HSE06 ΔSCF on r²SCAN+rVV10 geometries predicts that a Si atom (bonded to 2 N and 2 C) of intact adsorbed SiMe2(NMe2)2 on (001)-oriented anatase TiO2 after surface hydroxylation (4.7 × 10¹⁴ terminal OH groups/cm²) (coverage 0.78 per nm²) (remark: not checked against measurements; the real surface's full reconstruction is left out; at best metastable, as a reacted form is lower) has a silicon 2p3/2 binding energy minus that of silicon bonded to 2 nitrogen and 2 carbon atoms in gaseous SiMe2(NMe2)2 of 0.22 eV. PBEsol ΔSCF on r²SCAN+rVV10 geometries predicts that a Si atom (in Cl5Si2; bonded to 3 Cl and Si) of the adsorbed product of the step O-H* + Si2Cl6 → O-Si(SiCl3)Cl2* + HCl (SiCl3 = trichlorosilyl) on OH-terminated GaN(0001) with H2O replacing OH on one in four of the top Ga atoms (coverage 0.95 per nm²) (remark: not checked against measurements; the slab has an unscreened polarization field; the surface is metastable, as it has a lower form; the product may have lower forms) has a BE(Si 2p3/2) − BE(Si 2p3/2, Si bonded to 3 Cl and Si in Si2Cl6 gas) of -1.72 eV. PBEsol ΔSCF on r²SCAN+rVV10 geometries predicts that a Si atom (bonded to 4 F, and to O of the surface) of intact adsorbed SiF4 on (0001)-oriented wurtzite-phase ZnO, surface-hydroxylated to 5.6 bridging OH groups/nm² (coverage 0.92 per nm²) (remark: not checked against measurements; the slab has an unscreened polarization field; a bond of the surface opens) has a XPS chemical shift of Si 2p3/2 vs. Si bonded to 4 F in SiF4(g) of -4.70 eV. HSE06 ΔSCF on r²SCAN+rVV10 geometries predicts that a Si atom (bonded to 4 F, and to N of the surface) of intact adsorbed SiF4 on Si(100)-(2×1) with every dimer capped by one NH2 and one H, the NH2 groups aligned on one side of the row (coverage 0.85 per nm²) (remark: not checked against measurements) has a XPS chemical shift of Si 2p3/2 vs. Si bonded to 4 F in SiF4(g) of -3.62 eV. PBEsol ΔSCF on r²SCAN+rVV10 geometries predicts that a Si atom (bonded to N and 3 C) of intact adsorbed SiMe3(NMe2) on bare Cu2O(111) (coverage 0.81 per nm²) (remark: not checked against measurements; another termination may be more stable; the surface is metastable, as it has a lower form) has a Si 2p3/2 binding energy minus that of Si coordinated by one N and 3 C in gas-phase N-(trimethylsilyl)dimethylamine of 0.40 eV. PBEsol ΔSCF on r²SCAN+rVV10 geometries predicts that a Si atom (in SiH3; bonded to 3 H, and to 3 O of the surface) of the adsorbed product of the step O-H* + SiH3(NiPr2) → O-SiH3* + HNiPr2 on α-Al2O3(0001) with mixed termination after chlorination, 5.1 terminal Cl and 5.1 bridging OH per square nanometre (coverage 0.73 per nm²) (remark: not checked against measurements; the product may have lower forms) has a ΔBE(Si 2p3/2) vs. Si bonded to 3 H and N in SiH3(NiPr2)(g) of 1.72 eV. PBEsol ΔSCF on r²SCAN+rVV10 geometries gives a Si atom (in C3H9Si; bonded to 3 C, and to 3 Ta of the surface) of the adsorbed product of the step SiHMe3 → SiMe3* + H* on clean Ta(110) surface (coverage 0.81 per nm²) (remark: not checked against measurements; the product may have lower forms) a core-level Si 2p3/2 binding-energy shift (relative to Si bonded to H and 3 C in gaseous SiHMe3, after adding the adsorbate-free surface's work function) of -1.23 eV. PBEsol ΔSCF on r²SCAN+rVV10 geometries gives a Si atom (bonded to H and 3 C) of intact adsorbed SiHMe3 on fluorinated monoclinic HfO2(-111), with 18.3 F per nm² (coverage 0.76 per nm²) (remark: not checked against measurements; the surface is metastable, as it has a lower form; a bond of the surface opens) a core-level Si 2p3/2 binding-energy shift (relative to Si bonded to H and 3 C in gaseous SiHMe3) of 0.36 eV. RPBE ΔSCF on r²SCAN+rVV10 geometries gives a Si atom (in H6NSi3; bonded to 2 H and N, and to 3 Pd of the surface; one of 3 alike) of reacted trisilylamine (split into H6NSi3 (on Pd) and 3 × H (on Pd)) on bare Pd(111) (coverage 0.95 per nm²) (remark: not checked against measurements; other products may be lower) a ΔBE(Si 2p3/2) vs. Si bonded to 3 H and N in SiH3(NSi2H6)(g) (adsorbate-free surface work function added) of -1.82 eV. PBEsol ΔSCF on r²SCAN+rVV10 geometries gives a Si atom (in C2H5OSi; bonded to O, and to 3 O of the surface) of the adsorbed product of the step O-H* + (O)2Si(OEt)2* → (O)3Si(OEt)* + EtOH (earlier: Si(OEt)4 binds at O-H and loses OEt as EtOH, then the grafted group loses OEt as EtOH to another O-H) on amorphous SiO2 with 4.1 OH groups/nm² (coverage 0.69 per nm²) (remark: not checked against measurements; one small patch, and a learned potential made the glass; the surface is metastable, as it has a lower form; the product may have lower forms) a core-level Si 2p3/2 binding-energy shift (relative to Si bonded to 4 O in gaseous Si(OEt)4) of 1.18 eV. r²SCAN ΔSCF on r²SCAN+rVV10 geometries gives a Si atom (in a molecule with no bond to the surface; bonded to 2 H and 2 N) of intact adsorbed SiH2(NHtBu)2 on NH2- and NH-covered beta-phase Si3N4(0001) (6.0 and 6.0 per nm², respectively) (coverage 0.67 per nm²) (remark: not checked against measurements) a core-level Si 2p3/2 binding-energy shift (relative to Si bonded to 2 H and 2 N in gaseous SiH2(NHtBu)2) of -1.11 eV, an initial-state part of the Si 2p3/2 shift (relative to Si bonded to 2 H and 2 N in gaseous SiH2(NHtBu)2) of -0.26 eV and a final-state (screening) part of the Si 2p3/2 shift (relative to Si bonded to 2 H and 2 N in gaseous SiH2(NHtBu)2) of -0.85 eV. r²SCAN ΔSCF on r²SCAN+rVV10 geometries predicts that a Si atom (bonded to 2 H, and to 3 Co of the surface; one of 2 alike) of intact adsorbed Si2H6 on clean Co(0001) surface (coverage 1.19 per nm²) (remark: not checked against measurements; partly dissociated, with a bond stretched by over 18%; at best metastable, as a reacted form is lower) has a Si 2p3/2 binding energy shift with respect to Si bound to 3 H and another Si in gaseous Si2H6 (adsorbate-free surface's work function added) of -1.75 eV, a silicon 2p3/2 binding energy shift excluding final-state relaxation (measured from Si with 3 H and one Si as bonded neighbours in Si2H6 vapour, aligned to the vacuum level by adding the adsorbate-free work function) of 1.44 eV and a final-state term of the Si 2p3/2 CLS (ref. Si bound to 3 H and Si in Si2H6 gas, adsorbate-free surface WF added) of -3.19 eV. HSE06 ΔSCF on r²SCAN+rVV10 geometries predicts that a Si atom (in Cl5Si2; bonded to 3 Cl and Si) of the adsorbed product of the step O-H* + Si2Cl6 → O-Si(SiCl3)Cl2* + HCl (SiCl3 = trichlorosilyl) on Si0.5Ge0.5(100) with OH and H coadsorbed at the Si and Ge sites, respectively, of every dimer, on alternate sides of the row (coverage 0.82 per nm²) (remark: not checked against measurements; one random arrangement of the alloy; the product may have lower forms) has a BE(Si 2p3/2) − BE(Si 2p3/2, Si bonded to 3 Cl and Si in Si2Cl6 gas) of -1.42 eV. PBEsol ΔSCF on r²SCAN+rVV10 geometries gives a Si atom (in SiH; bonded to H, and to 3 Pt of the surface) of reacted SiH4 (split into SiH (on Pt) and 3 × H (on Pt)) on clean Pt(111) surface (coverage 0.94 per nm²) (remark: not checked against measurements; other products may be lower) an EB(Si 2p3/2) + Φ(adsorbate-free surface) − EB(Si 2p3/2 of Si bonded to 4 H in gas-phase SiH4) of -1.48 eV. HSE06 ΔSCF on r²SCAN+rVV10 geometries predicts that a Si atom (bonded to 3 Cl and Si, and to O of the surface) of intact adsorbed Si2Cl6 on bare monoclinic-phase ZrO2 (-111) substrate (coverage 0.75 per nm²) (remark: not checked against measurements; at best metastable, as a reacted form is lower) has a BE(Si 2p3/2) − BE(Si 2p3/2, Si bonded to 3 Cl and Si in Si2Cl6 gas) of -1.58 eV. r²SCAN ΔSCF on r²SCAN+rVV10 geometries gives a Si atom (in Cl3Si; bonded to 3 Cl, and to Mg of the surface) of the adsorbed product of the step Si2Cl6 → SiCl3* + SiCl3* (SiCl3 = trichlorosilyl) on clean MgO(100) slab (coverage 0.71 per nm²) (remark: not checked against measurements; the product may have lower forms) a BE(Si 2p3/2) − BE(Si 2p3/2, Si bonded to 3 Cl and Si in Si2Cl6 gas) of -3.49 eV, a Si 2p3/2 BE shift due to initial-state effects (ref. Si bound to 3 Cl and Si in Si2Cl6 vapour) of -2.74 eV and a Si 2p3/2 BE shift due to final-state effects (ref. Si bound to 3 Cl and Si in Si2Cl6 vapour) of -0.75 eV.